LAK + Boltzmann transport with a constant relaxation time gives Ti2Cd (I4/mmm) (r2SCAN structure) (remark: the same calculation in r2SCAN missed its lab check on Hall coefficients for a constant mean free path; a component's sign depends on the scattering that is assumed) an ordinary Hall coefficient for B ∥ a and ω_cτ ≪ 1 at 295 K (R_H < 0 for electrons) of 11.0 ×10⁻¹⁰ m³/C, an ordinary part of the weak-field Hall coefficient at 295 K for H//c (R_H < 0 if electron-like) of 2.42 ×10⁻¹⁰ m³/C and a low-field ordinary Hall constant at 295 K, averaged over field directions (positive if hole-like) of 8.11 ×10⁻¹⁰ m³/C.
HSE06 gives P in an interstitial position (P_i) in Al7BN8 (Cm) (an ordered alloy, with the pure elements as reservoirs) (remark: a lower state may be missing; not checked against measurements) an E_form at the VBM (q = -3) of 15.94 eV.
BEEF-vdW on rescaled rev-vdW-DF2 geometries gives P_Mo in MoSi2(10-11) (hexagonal, Si termination, site depth 1.2 Å) (P relaxes off the site) (remark: the same calculation in rev-vdW-DF2 missed its lab check on pure metals; a host atom moved far off its site) a substitutional incorporation energy (P source: gaseous PH3 minus 3/2 H2, Mo sink: crystalline Mo) of 1.55 eV and an E_seg (vs. equivalent site 4.6 Å deep, negative when this site is preferred) of -2.65 eV.
RPBE-D3//r²SCAN+rVV10 predicts that hexafluorobutadiene adsorbed on amorphous SiO2 with 4.1 Si-CH3 per nm² (coverage 0.69 per nm², intact) (remark: not checked against measurements; one small patch, and a learned potential made the glass; at best metastable, as a reacted form is lower in r2SCAN+rVV10) has a binding energy to the surface (negative if bound) of -0.34 eV.
r²SCAN+rVV10//rev-vdW-DF2 predicts that the reaction Ru(C2H5)Cp(CO)2* → RuCp(CO)2* + C2H5* on Ru(0001) precovered with 7.5 H per nm² (1.59 nm² cell) (remark: the same calculation in rev-vdW-DF2 missed its lab check on clean surfaces' barriers) has a forward activation barrier from the adsorbed reactant of 0.59 eV, a transition-state level on the energy profile, with the gas-phase reactant as zero of -2.49 eV and a transition-state energy relative to that on the clean surface, both referenced to the gas phase of 0.43 eV.
HSE06 on r²SCAN geometries gives an In atom (bonded to 5 O at 2.00 to 2.24 Å) in amorphous In-Ga-Zn oxide (In:Ga:Zn = 10:1:1) (defect-free, quenched sample 1) (remark: such values missed their lab check, which had only other elements; a learned potential made the glass) a ¹¹⁵In NQCC (C_Q) of 215 MHz.
ωB97M-V//r²SCAN+rVV10 predicts that the reaction O-H* + Zr(NMe2)4 → O-Zr(NMe2)3* + HNMe2 (Zr(NMe2)4 = tetrakis(dimethylamido)zirconium) at a full inhibitor layer of bis(dimethylamino)dimethylsilane (bound by SiMe2(NMe2)2 + H* → SiC4H12N* + C2H7N; 2.3 per nm²) on hydroxylated (-111) surface of monoclinic ZrO2, with 4.5 bridging OH groups per nm² (1.33 nm² cell) (remark: not checked against measurements; from a constrained structure, not a true saddle; the reference layer relaxed to a lower form) has a TS energy relative to separated reactants of 4.47 eV, an activation energy from the adsorbed state of 5.17 eV and a transition-state energy difference between the inhibited and uninhibited surfaces (inhibited − uninhibited, each at its best site) of 7.18 eV.
HSE06 gives a stack of SiO2 on Si3N4 (model 2) (interface 1) (remark: one small model of the interface; this method missed its lab check) a valence band discontinuity, E_v of amorphous Si3N4 minus E_v of amorphous SiO2 of 2.75 eV and a conduction band offset, E_C(a-SiO2) − E_C(a-Si3N4) of 0.28 eV.
optB88-vdW//rev-vdW-DF2 predicts that the CHCH2CH2C adsorbate on Ir(211) (remark: the same calculation in rev-vdW-DF2 missed its lab check) has a ΔE_f [CH4(g)/H2(g) reference] of 2.35 eV.
r2SCAN predicts that Ga-doped tetragonal (P42/nmc) Hf0.5Zr0.5O2 with Ga on 18.8% of cation sites and compensating vacancies on 4.69% of O sites (stress-free, one quasi-random Hf13Zr13Ga6O61 cell) (remark: not checked against measurements; the tetragonal cell is distorted, and is tetragonal only on average) has a smallest of the three pseudocubic lattice parameters of 5.039 angstrom, a b_pc (a_pc ≤ b_pc ≤ c_pc) of 5.084 angstrom and a maximum pseudocubic lattice parameter of 5.191 angstrom.
r²SCAN with HSE06 band edges + a polaron self-interaction correction predicts that an In dopant on a Hf site (In_Hf) in ordered Hf0.5Zr0.5O2 (P-1) (an ordered alloy) (remark: a charge may not be stable; such peaks were too low in GaN; this method missed its lab check on levels) has a peak photon energy emitted if electron capture by the 0 charge state is radiative of 3.54 eV.
rev-vdW-DF2 gives adsorbed H2 on Mo(110) with preadsorbed F at 10.7 atoms/nm² (1.12 nm² cell) (remark: an adsorbed state may be short-lived; the layer has a lower arrangement that the search missed) a net adsorbate charge (Bader partitioning of the electron density) of -0.05 e, a work-function difference between the surface with and without the adsorbate of 0.05 eV and a wavenumber of the stiffest harmonic adsorbate mode of 2972 cm-1.
HSE06 on r²SCAN+rVV10 geometries gives La-doped layered hexagonal AlN (8.33% of cation sites, layers held flat) (clamped to the wurtzite phase's (0001) plane at +2% biaxial strain, one quasi-random Al44La4N48 cell) (remark: this method missed its lab check) a calculated energy gap (counting any defect levels) of 3.5 eV.
r²SCAN ΔSCF on r²SCAN+rVV10 geometries gives a C atom (bonded to 2 H, C and Al, and to Zn of the surface) of intact adsorbed AlEt3 on bare amorphous InGaZnO4 substrate (coverage 0.86 per nm²) (remark: not checked against measurements; one small patch, and a learned potential made the glass; at best metastable, as a reacted form is lower) a ΔE_B(C 1s) with C bonded to 2 H, C and Al in gas-phase AlEt3 as zero of 0.82 eV, an initial-state part of the C 1s shift (relative to C bonded to 2 H, C and Al in gaseous AlEt3) of 2.21 eV and a final-state (screening) part of the C 1s shift (relative to C bonded to 2 H, C and Al in gaseous AlEt3) of -1.39 eV.
HSE06 ΔSCF gives a Si atom (bonded to 4 O at 1.57 to 1.81 Å; 2.9 Å from the defect's centre; 2.5 Å into the amorphous SiO2 from the interface at the Ga face (0001) of GaN) at an O vacancy (charge +2; 1.2 Å into the amorphous SiO2 from the interface at the Ga face (0001) of GaN) in a stack of SiO2/GaN (polar faces) (remark: atoms' shifts narrowly missed their lab check; one small model of the interface; atoms move off their sites; the frozen core made Si's shifts 12% too large in test molecules) a Si 2p chemical shift from the average binding energy in the bulk-like region of the amorphous SiO2 in the absence of the defect of 1.04 eV.
r2SCAN gives phosphorus replacing selenium at the intrinsic stacking fault on the (111) plane in zinc(II) selenide (F-43m) (charge -1) a net atomic charge of P from Bader analysis, site nearest the fault plane of -0.91 e, a d_min(P–X) at the site nearest the fault plane, X = any neighboring atom of 2.287 angstrom, a net atomic charge of P from Bader analysis, far from the fault of -0.90 e and a shortest bond length of P in the bulk-like region away from the fault of 2.284 angstrom.
transition-state theory on r²SCAN+rVV10 gives HfCl4 adsorbed on a full inhibitor layer of (dimethylamino)dimethyl(octyl)silane (bound by SiMe2(nOct)(NMe2) → SiC11H26N* + CH3*; 1.3 per nm²), less one molecule per cell, on bare tungsten(110) (1.48 nm² cell) (remark: not checked against measurements; with estimated vibrations) an Arrhenius activation energy of molecular desorption at 250 °C of 2.55 eV, a log10 of the frequency factor for molecular desorption in s⁻¹ at 250 °C of 18.3, a log10(k_des/s⁻¹) for molecular desorption at 150 °C of -12.0, a log10(k_des/s⁻¹) for molecular desorption at 250 °C of -6.2 and a log10(k_des/s⁻¹) for molecular desorption at 350 °C of -2.3.
RPBE//r²SCAN+rVV10 predicts that the reaction Ni* + NH3(g) → Ni(NH3)* at a top Ni atom (originally bonded to 5 Cl) on NiCl2(10-14) surface (1.44 nm² cell) (remark: not checked against measurements) has an energy change on ligand uptake of -0.71 eV.
transition-state theory on ωB97M-V//PBE0-D3(BJ) gives the gas-phase reaction InMe2(nBu) → InHMe2 + C4H8 (C4H8: 1-butene) (remark: not checked against measurements) a log10 of the high-pressure-limit rate constant in s⁻¹ at 200 °C of -3.7, a log10 of the high-pressure-limit rate constant in s⁻¹ at 300 °C of -0.8 and a log10 of the high-pressure-limit rate constant in s⁻¹ at 400 °C of 1.2.
r²SCAN + SOC + Boltzmann transport with a constant mean free path predicts that Td-NbIrTe4 (Pmn21) (r2SCAN structure, axes a < b < c) (remark: not checked against measurements; without dispersion, so weakly bound layers or chains may lie too far apart; its Fermi surface is small, so slight doping could change this greatly) has a three-axis-averaged transverse orbital Δρ/ρ(0) at Bℓ = 100 T nm (ℓ the mean free path) of 4.7 %, a three-axis-averaged transverse orbital Δρ/ρ(0) at Bℓ = 1000 T nm (ℓ the mean free path) of 130 %, an orbital LMR at B × MFP = 100 T nm (mean of three axes) of 1.4 % and an orbital LMR at B × MFP = 1000 T nm (mean of three axes) of 13 %.
HSE06-D3(BJ)//r²SCAN+rVV10 gives the reaction Zn(C2H5)2(g) + H* → ZnC2H5* + C2H6(g) (exchange with a surface group; the molecule's C atom bonds to the surface group's H atom, and the rest of the molecule stays on the surface) at a surface P atom on H-covered InP(001)-2×2 (one H on each dimer, 1.39 nm² cell) (remark: not checked against measurements) a reactant adsorption energy (negative if bound) of -0.89 eV, a reaction energy from separated reactants to separated products of -1.46 eV, an energy of the adsorbed products relative to the separated reactants, before desorption of -1.78 eV and a desorption energy of the gas-phase product of 0.33 eV.
PBEsol on r²SCAN geometries gives the model's 12 O atoms bonded to four Al in the amorphous Al2O3 in a stack of TiN(001)/a-Al2O3/TiN(001) stack with 5.2 extra O atoms per nm² (remark: atoms' shifts narrowly missed their lab check; one small model of the interface; the stack has a lower, rebuilt form; the shift's zero is unsure by a few tenths of an eV) an average initial-state O 1s chemical shift referenced to the mean peak position in amorphous Al2O3 between 3 and 5.5 Å from the metal of 0.32 eV, a min. initial-state O 1s BE shift vs. the mean BE in a-Al2O3, 3–5.5 Å from the metal of -0.19 eV and an O 1s ΔBE (initial state, max) vs. the a-Al2O3 average at 3–5.5 Å from the metal of 1.09 eV.
rev-vdW-DF2 gives SiH2CH3 on the Co/Si-terminated (100) surface of CoSi a net adsorbate charge (Bader partitioning of the electron density) of 0.10 e, an adsorption-induced work function change at a coverage of one adsorbate per 1.17 nm² of -0.24 eV and a wavenumber of the stiffest harmonic adsorbate mode of 3017 cm-1.
rev-vdW-DF2//r²SCAN+rVV10 predicts that trimethylaluminium adsorbed on a full inhibitor layer of bis(dimethylamino)dimethylsilane (bound by SiMe2(NMe2)2 + H* → SiC4H12N* + C2H7N; 1.8 per nm²) on a-Al2O3 with a surface OH coverage of 7.2 per nm² (1.11 nm² cell) (remark: not checked against measurements; one patch of a glass that a learned potential made; the slab has a lower form) has a non-dissociative adsorption energy (negative if bound) of -1.48 eV.